Simulation summary

According to rev-vdW-DF2, the reaction Al(CH3)* → Al* + CH3* on Al-terminated θ-CuAl2(001) (remark: this method missed its lab check) has an activation barrier from the adsorbed reactant of 0.32 eV.
According to rev-vdW-DF2, the RuO(OH)* → RuO* + OH* step on ruthenium/silicon-terminated CsCl-type RuSi(110) (remark: this method missed its lab check) has an activation barrier from the adsorbed reactant of 0.85 eV.
At the r²SCAN+rVV10//rev-vdW-DF2 level, the reaction Ir(CH3NC(CH3)NCH2)* → Ir* + CH3NC(CH3)NCH2* on Al/Ir-terminated IrAl(110) (remark: the same calculation in rev-vdW-DF2 missed its lab check; the barrier may be too low, as DFT didn't follow the whole path) shows an activation barrier from the adsorbed reactant of 0.98 eV.
According to RPBE//rev-vdW-DF2, the loss of one H atom from adsorbed NH3 to the Mo(110) surface, leaving NH2* and H*, at a (CH3)3CN precoverage of 2.9 per nm² (lateral cell area: 1.75 nm²) has an activation barrier from the adsorbed reactant of 0.76 eV and a reverse activation barrier from the separately adsorbed products of 1.64 eV.
According to r²SCAN+rVV10//rev-vdW-DF2, the elementary step RuCl(CO)2* + * → Ru(CO)2* + Cl* on Ru(0001) (remark: the same calculation in rev-vdW-DF2 missed its lab check) has an activation barrier from the adsorbed reactant of 0.07 eV.
At the r²SCAN+rVV10//rev-vdW-DF2 level, CH2CH* → CH2C* + H* on Al/Ni-terminated NiAl(110) (remark: the same calculation in rev-vdW-DF2 missed its lab check) shows an activation barrier from the adsorbed reactant of 0.50 eV.
According to optB88-vdW//rev-vdW-DF2, the bond scission of adsorbed Ru(C₂H₅)Cl₃ that gives RuCl₃* and C₂H₅* on the Al-terminated (100) surface of RuAl (remark: the same calculation in rev-vdW-DF2 missed its lab check) has an activation barrier from the adsorbed reactant of 1.35 eV.
At the optB88-vdW//rev-vdW-DF2 level, the reaction Al(Cp)* → Al* + (Cp)* on Al-terminated Al3Ta(110) (remark: the same calculation in rev-vdW-DF2 missed its lab check) shows an activation barrier from the adsorbed reactant of 0.37 eV and an energy of the transition state relative to the gas-phase reactant of -1.00 eV.
According to r²SCAN+rVV10//rev-vdW-DF2, the reaction COOH* → CO* + OH* on Ir(211) (remark: the same calculation in rev-vdW-DF2 missed its lab check) has an activation barrier from the adsorbed reactant of 0.46 eV.
At the r²SCAN+rVV10//rev-vdW-DF2 level, the elementary step CH2CNH* + * → CH2CN* + H* on CoSi2(111) with Si termination (remark: the same calculation in rev-vdW-DF2 missed its lab check) shows an activation barrier from the adsorbed reactant of 1.68 eV and an energy of the transition state relative to the gas-phase reactant of -0.90 eV.
According to r²SCAN+rVV10//rev-vdW-DF2, scission of surface-bound CH3CH(C)NC(CH3)N into surface-bound CH3C(N)N and CH3CHC on Co(0001) (remark: the same calculation in rev-vdW-DF2 missed its lab check) has an activation barrier from the adsorbed reactant of 0.47 eV.
At the rev-vdW-DF2 level, Al(CH3)Br2* → AlBr2* + CH3* on Al/Sc-terminated Al3Sc(111) (remark: this method missed its lab check) shows an activation barrier from the adsorbed reactant of 0.90 eV and an energy of the transition state relative to the gas-phase reactant of -1.01 eV.
According to optB88-vdW//rev-vdW-DF2, the reaction Al(C2H5)* → Al* + C2H5* on Al-terminated γ-TiAl(110) (remark: the same calculation in rev-vdW-DF2 missed its lab check) has an activation barrier from the adsorbed reactant of 1.17 eV.
According to r²SCAN+rVV10//rev-vdW-DF2, Ir(CH2CHCH2)(CH2CCH2)* decomposition to Ir(CH2CHCH2)* + CH2CCH2* on an Si-terminated IrSi(011) slab with axes labelled so that b < a < c (remark: the same calculation in rev-vdW-DF2 missed its lab check) has an activation barrier from the adsorbed reactant of 0.86 eV.
According to optB88-vdW//rev-vdW-DF2, the elementary step CH3C(CH)OH* + * → CH2C(CH)OH* + H* on Pt(111) (remark: the same calculation in rev-vdW-DF2 missed its lab check) has an activation barrier from the adsorbed reactant of 1.01 eV.
At the r²SCAN+rVV10//rev-vdW-DF2 level, the splitting of surface-bound Ta(NH)I4 into surface-bound TaI4 and NH on the nitrogen-terminated (10-11) face of the epsilon phase of TaN (remark: the same calculation in rev-vdW-DF2 missed its lab check) shows an activation barrier from the adsorbed reactant of 1.23 eV.